Q: What does RPBE//rev-vdW-DF2 give for CCCHCCF₂ adsorbed on θ-CuAl₂(001) with Al termination (remark: the same calculation in rev-vdW-DF2 missed its lab check)?
A: The formation energy (gas-phase references: CH₄, HF, H₂) is 9.69 eV.

Q: What does hybrid DFT (HSE06) give for amorphous indium gallium oxide (2:1 In:Ga) with one O replaced by F (where the host O had bonds of 1.90 Å to Ga and 2.03 and 2.18 Å to In, Fermi level at the bottom of the conduction band, with respect to 1/2 F₂ and 1/2 O₂) (remark: a learned potential made the glass; not checked against measurements; one site in one model; includes a lasting rearrangement of the glass)?
A: The E_f (q = -1) is 0.41 eV.

Task: estimate the HSE06 (relaxed in HSE06) result for N on O's site in amorphous In-Ga-Zn oxide (In:Ga:Zn = 1:1:2) (at an O site originally bonded to Ga at 1.80 Å, Ga at 1.88 Å, Zn at 1.96 Å, Fermi level at the conduction band minimum, against ½N2 and ½O2) (remark: a learned potential made the glass; not checked against measurements, and a related check on crystals missed; one site in one model).
Answer: E_f (q = +1) 5.80 eV, E_f (q = 0) 4.36 eV and E_f (q = -1) 3.42 eV

Task: estimate the r²SCAN+rVV10//rev-vdW-DF2 result for SiH3SiH2 adsorbed on Rh(211) (remark: the same calculation in rev-vdW-DF2 missed its lab check; some starts fell apart, so it may be short-lived; the slab's lower magnetic state isn't used).
Answer: formation energy relative to SiH₄(g) and H₂(g) -2.99 eV

Q: What does DFT (r2SCAN) give for low-density a-InGaZnO₄ (4.75 g/cm³) with interstitial O (site forming a peroxide in charge state 0, one O bonded to Ga (1.91 Å) and Zn (2.03 Å), the other to Ga (1.89 Å) and Zn (2.20 Å), Fermi level at the CBM, relative to ½O₂) (remark: a learned potential made the glass; not checked against measurements, and a related check on crystals missed; a single hole may be bound too weakly; one site in one model; a lower form of another sort isn't counted)?
A: The E_f (q = -1) is 0.24 eV.

Task: estimate the hybrid DFT (HSE06) result for the F_O defect in a-In-Ga-Zn-O with a cation ratio of In:Ga:Zn = 1:3:2 (at an O site with original bond lengths of 1.82 and 1.88 Å (Ga–O) and 1.94 Å (Zn–O), E_F at the CBM, relative to ½F₂ and ½O₂) (remark: a learned potential made the glass; not checked against measurements; one site in one model; the ion has left its site, so it's more like an interstitial near a neutral vacancy).
Answer: E_f (q = -1) 0.24 eV

Task: estimate the DFT (r2SCAN) result for O interstitial in 4:2:3 (In:Ga:Zn) amorphous In-Ga-Zn oxide (mean over sites, Fermi level at the conduction band minimum, against ½O₂) (remark: a learned potential made the glass; not checked against measurements, and a related check on crystals missed).
Answer: E_f (q = 0) 0.76 eV and E_f (q = -2) -0.55 eV

Q: What does optB88-vdW//rev-vdW-DF2 give for atomic H adsorbed on Al/Ni-terminated NiAl(110) precovered with 2.4 (Cp) per nm² (1.64 nm² cell) (remark: the same calculation in rev-vdW-DF2 missed its lab check on clean surfaces; the search may have missed a lower arrangement of the layer)?
A: The E_f [reference species: H₂(g)] is -0.24 eV.

Task: estimate the rev-vdW-DF2 result for SiH₃ adsorbed on the Ni/Si-terminated NiSi(111) surface (remark: this method missed its lab check).
Answer: formation energy relative to SiH₄(g) and H₂(g) -0.88 eV

Task: estimate the DFT (r2SCAN) result for V_O near the a-ZrO₂/a-Al₂O₃ interface (z = 3.0 Å into a-Al₂O₃ (z = 0 at interface 1), bonding neighbors: 3 Al, E_F = 0 at the a-ZrO₂ VBM, O₂ molecules as chemical potential reference) (remark: one site in one model; not checked against measurements).
Answer: E_f (q = +1) 3.38 eV and E_f (q = 0) 6.59 eV

Q: What does optB88-vdW//rev-vdW-DF2 give for CH₃CH₂CH₂CH on the Al-terminated (110) surface of Al₃Ti (remark: the same calculation in rev-vdW-DF2 missed its lab check)?
A: The formation energy relative to CH₄(g) and H₂(g) is 2.59 eV.

Task: estimate the optB88-vdW//rev-vdW-DF2 result for NiHCl on Ni(111) (remark: the same calculation in rev-vdW-DF2 missed its lab check).
Answer: ΔE_form with Ni(s) and HCl(g) as reference states -0.98 eV